DFT results

Within r2SCAN+U, Ca$_2$CeYO$_5$ (Cmcm) (remark: the magnetic order is undecided) is found to have a maximum atomic magnetic moment μ$_{max}$ of 0.93 μ_B, a magnetic polarization J of 0.09 T and a min(E$_{non}$-FM) − E$_{FM}$ of 0.0 meV per magnetic atom.
Within r2SCAN, CaLa2MgAl2 (Amm2) is found to have a maximum atomic magnetic moment μ$_{max}$ of 0.10 μ_B, a magnetic polarization J of 0.03 T, an absolute DOS spin polarization at E$_F$ of 8 % and a min(E$_{non}$-FM) − E$_{FM}$ of 13 meV per magnetic atom.
Within r2SCAN, K2Li3FeS4 (C222) is found to have a magnetic moment per atom of 0.00 Bohr magnetons per atom.
Within r2SCAN, TiNbH$_6$ (Pm-3) is found to have a ρ$_{calc}$ of 5.10 g/cm^3, a ΔE vs. competing phases of 192 meV atom⁻¹, a cohesion energy of 3.26 eV/atom and a DOS at E$_F$ of 0.25 per eV per atom.